Computed values

Compound & Space group & Case & Functional & Result \\
\hline
platinum selenide PtSe2 & - & freestanding sheet, -1.2% uniaxial strain in its plane, at right angles to a shortest lattice vector & HSE06 & calculated min. direct gap 2.211 eV \\
ZnSiN2 & P-6m2 & - & r2SCAN & DOS near EF (about ±0.2 eV) 0.377 states/eV per atom \\